gaseous Au(PF3)⁺ (singlet, cation of: (trifluorophosphine)gold) was studied in ωB97X-D3(BJ), where its q_Hirshfeld(Au) equals 0.56 e and its Hirshfeld charge q(PF₃) equals 0.44 e.